Simulation summary

| Formula | Symmetry | Case | Method | Remark | Result |
|---|---|---|---|---|---|
| InGa₂AlO₆ | R3, no. 146 | (0001) plane strained biaxially by -1% | GGA-PBE | - | E_strain 3.028 meV atom⁻¹; average in-plane normal stress (+ tensile, − compressive) -4.381 GPa |
| ordered Hf₀.₅Ti₀.₅S₂ | P-3m1, no. 164 | (0001) plane strained biaxially by +2% | PET-OMat-S+D3(BJ) (machine-learned potential) | - | E_strain 7.703 meV atom⁻¹; average in-plane normal stress (+ tensile, − compressive) 3.052 GPa |
| BiSbO₄ | Cmmm, no. 65 | +2.4% [010] uniaxial strain | TPSS | - | E_strain 5.201 meV atom⁻¹; applied uniaxial stress (σ > 0 for tension) 4.766 GPa |
| GeSiN2O | Cc | +1.5% biaxial strain in the (100) plane | GGA-PBE | - | E_strain 4.089 meV atom⁻¹; average in-plane normal stress (+ tensile, − compressive) 3.552 GPa |
| BAs | P6₃/mmc, no. 194 | +1.5% [11-20] uniaxial strain | vdW-DF | - | E_strain 3.683 meV atom⁻¹; applied uniaxial stress (σ > 0 for tension) 3.730 GPa |
| Ba₂SrTi₃O₉ | P3m1, no. 156 | (001) plane strained biaxially by -0.75% | MACE-MPA-0 (machine-learned potential) | - | E_strain 0.739 meV atom⁻¹; average in-plane normal stress (+ tensile, − compressive) -1.599 GPa |
| Ba₂CaTi₃O₉ | Cmmm, no. 65 | applied [001]–[100] shear of +2.4% | rigid-ion Morse (force field) | - | E_strain 2.780 meV atom⁻¹; shear stress 3.006 GPa |
| ScIn₂N₃ | Cmc2₁, no. 36 | -1% [001] uniaxial strain | MACE-MPA-0 (machine-learned potential) | - | E_strain 0.589 meV atom⁻¹; applied uniaxial stress (σ > 0 for tension) -1.193 GPa |
| C | - | sheet, -0.5% biaxial strain in its plane | GGA-PBEsol | - | E_strain 2.495 meV atom⁻¹; mean in-plane stress (σxx + σyy)/2 (negative in compression) -2.187 N/m |
| W3MoS8 | Imm2 | -3% uniaxial strain along [100] | GFN1-xTB (tight binding) | - | E_strain 9.599 meV atom⁻¹; applied uniaxial stress (σ > 0 for tension) -6.229 GPa |
| Pb₂ZrTiO₆ | P4mm, no. 99 | (001) plane strained biaxially by +1.6% | PET-OMAD-S+D3(BJ) (machine-learned potential) | - | E_strain 4.391 meV atom⁻¹; average in-plane normal stress (+ tensile, − compressive) 3.416 GPa |
| PbSi₅N₈ | R-3m, no. 166 | (0001) plane strained biaxially by +1.5% | GGA-PBE | doubtful | E_strain 7.321 meV atom⁻¹ |
| MgGeO₃ | C2/m, no. 12 | (001) plane strained biaxially by +3% | SevenNet-l3i5 (machine-learned potential) | - | E_strain 3.234 meV atom⁻¹; average in-plane normal stress (+ tensile, − compressive) 1.704 GPa |
| CsInCl2 | Cmcm | +1.5% shear strain between [100] and [001] | GGA-PBE | - | E_strain 0.034 meV atom⁻¹; shear stress 0.017 GPa |
| W₂MoO₉ | Cmmm, no. 65 | -0.8% [001] uniaxial strain | PET-MAD-S 1.6 (machine-learned potential) | - | E_strain 1.624 meV atom⁻¹; applied uniaxial stress (σ > 0 for tension) -4.374 GPa |
| NbWAl10 | P312 | -0.75% biaxial strain in the (0001) plane | GGA-PBE | - | E_strain 1.435 meV atom⁻¹; average in-plane normal stress (+ tensile, − compressive) -1.944 GPa |